Calculated properties

Formula	Symmetry	System	Method	Remark	Result
orthorhombic AuUCsTe3	Cmcm	(110) surface plane, 4.2 Å slab	PBEsol	-	CBM depth below vacuum 3.52 eV
trigonal Bi4InAl3Rb4H4	P3m1	-	r2SCAN	-	hole eff. mass (directional harmonic avg.) 0.109 m0; mixing energy relative to RbInBiH and RbAlBiH in the P3m1 structure 1.602 meV per atom
TaSiC2	Cm	Ge substituting for C (site 5 of 8), 1 in 24	HSE06	-	D(E) averaged from about 0.4 eV below to about 0.4 eV above E_F 0.275 states/eV per atom
orthorhombic RbIO2F2	Pca21	(100) surface plane, 4.2 Å slab	r2SCAN+rVV10	-	specific surface energy 0.25 J/m^2
orthorhombic Pd3BaGe	Imma	neutral Pd vacancy (site 2 of 2), 30 atoms per supercell	r2SCAN	-	D(E) averaged from about 0.4 eV below to about 0.4 eV above E_F 0.399 states/eV per atom
orthorhombic Rh3GeBi2	Cmc21	(100) surface plane, 17.4 Å slab	r2SCAN+SOC	-	D(E) averaged from about 0.2 eV below to about 0.2 eV above E_F 0.579 states/eV per atom
tetragonal InAu2Zr3	P4/mmm	(110) surface plane, 8.7 Å slab	HSEsol	-	work function 3.95 eV
orthorhombic Cu9NiPt2	Cmmm	neutral B interstitial, 24 atoms per supercell	rMS-RPBEl	-	D(E) averaged from about 0.4 eV below to about 0.4 eV above E_F 0.360 states/eV per atom
Hf5Zn	Cmmm	(010) surface, 12.9 Å film	PET-OMat-S (machine-learned potential)	-	specific surface energy 1.69 J/m^2
PdNiZn5	P4/mmm	Al substituting for Ni, 1 in 4	PBEsol	-	substitutional energy 0.80 eV
triclinic AlIn7Sb8	P1	neutral Sb vacancy (site 3 of 8), relative to the pure elements, supercell of 32 atoms	optPBE-vdW	doubtful: it includes the strain energy of another functional's geometry	formation energy E_f 1.41 eV
IrRh2In4	-	(10-11) film, about 8 Å thick (on the ordered crystal's own axes), with Ga for the outermost In	MS-B86bl	-	D(E) averaged from about 0.2 eV below to about 0.2 eV above E_F 0.501 states/eV per atom
tetragonal Sn3Yb5	I4/mcm	neutral Sn vacancy (10-fold site), 32 atoms per supercell	r2SCAN	-	avg. 1NN radial relaxation around the defect (+ outward, − inward) 0.084 angstrom; maximum displacement of a host atom from its unrelaxed position 0.238 angstrom
cubic Ni7Si	Fm-3m	Al replacing Si, sublattice concentration 1/4	PBEsol	-	D(E) averaged from about 0.4 eV below to about 0.4 eV above E_F 1.291 states/eV per atom; net magnetic moment of the simulation cell (spin only) 9.696 Bohr magnetons; max. atomic spin moment m_s 0.499 Bohr magnetons
CaMgMo2O8	P422	-	SCAN+rVV10	doubtful	hole eff. mass (directional harmonic avg.) 1.815 m0
BaCa	R-3m	neutral N interstitial, 32-atom cell, Ca-rich	r2SCAN+SOC	doubtful: it includes the strain energy of another functional's geometry	formation energy E_f -1.96 eV
monoclinic Sr2LiSiO4F	P21/m	Ga replacing Si, sublattice concentration 1/4	HSE06	-	calculated largest eigenvalue gap in the neighborhood of the Fermi level 4.604 eV; calculated highest occupied to lowest unoccupied eigenvalue gap 1.503 eV; net magnetic moment of the simulation cell (spin only) 1 Bohr magnetons; max. atomic spin moment m_s 0.481 Bohr magnetons
Pd4NiIn5	P4/mmm	(110) surface, 9.1 Å film	PBEsol	-	work function 4.56 eV
In5Ga3Se8	P3m1	Al substituting for In (site 5 of 5), 1 in 15	HSE06+D3(BJ)	-	calculated largest eigenvalue gap in the neighborhood of the Fermi level 1.273 eV; calculated highest occupied to lowest unoccupied eigenvalue gap 1.273 eV
MoRh2Co	I4/mmm	-	HSE06	doubtful: it includes the strain energy of another functional's geometry	formation energy per atom -0.27 eV/atom
trirutile VTa2O6	-	Mo replacing Ta, sublattice concentration 1/8	r2SCAN+rVV10	not the ground state	net magnetic moment of the simulation cell (spin only) 11 Bohr magnetons; max. atomic spin moment m_s 2.076 Bohr magnetons
K2NaZnF6	Fm-3m	-	PBEsol	-	Poisson's ratio (Voigt–Reuss–Hill average) 0.309; isotropic aggregate V_P 4.658 km s⁻¹; v_t (polycrystal) 2.450 km s⁻¹; Debye temperature from elastic wave velocities 336.4 K
orthorhombic Ir2MnHf	Pmmm	-	r2SCAN	-	a-axis lattice constant 3.552 angstrom; unit cell dimension b 4.190 angstrom; c 4.193 angstrom
monoclinic SnHg2Sr3Ge	C2/c	-	PET-MAD-S 1.6 (machine-learned potential)	-	v_t (polycrystal) 1.808 km s⁻¹; Debye temperature from elastic wave velocities 189.9 K
purple plague (Al2Au)	Fm-3m	Pt replacing Al, sublattice concentration 1/16	PET-OMat-S (machine-learned potential)	-	substitutional energy 0.58 eV
monoclinic In3HgZn2P3S3	Cm	-	WC	-	hole eff. mass (directional harmonic avg.) 0.187 m0
rhombohedral MnPbLi2Cl6	R-3	-	PET-OMat-S (machine-learned potential)	-	B_0 27 GPa
triclinic Ti3Se5	P-1	neutral Se vacancy (site 4 of 5), 32 atoms per supercell	r2SCAN	-	avg. 1NN radial relaxation around the defect (+ outward, − inward) 0.283 angstrom; maximum displacement of a host atom from its unrelaxed position 0.408 angstrom
B2 AlY	-	-	r2SCAN	-	formation energy per atom -0.46 eV/atom
AgPd6Fe2	-	film, in (001) orientation,, approximately 8 Å thick, indexed in the unit cell of the ordered structure	PBEsol+SOC	-	calculated E_gap 0.00 eV
HfZrW2C4	C2/m	-	PET-MAD-S 1.6 (machine-learned potential)	-	volume per atom 11.4 A^3/atom
cubic NiV7	Im-3m	Co replacing Ni, sublattice concentration 1/4	BEEF-vdW	-	D(E) averaged from about 0.4 eV below to about 0.4 eV above E_F 1.436 states/eV per atom